Cl diffusion along the Σ13 (320)[001] symmetric tilt grain boundary in fcc Cu by DFT-PBEsol (remark: the same calculation in r2SCAN missed its lab check; may depend on the cell's width) → Cl interstitial/interstitialcy migration energy, [001] direction 0.84 eV, Cl interstitial/interstitialcy migration energy, [2-30] direction 1.43 eV